DFT results

| Formula | Space group | Method | Computed band gap [eV] |
|---|---|---|---|
| Ca3SiBr2 | C2/m | DFT-r2SCAN | 0.78 |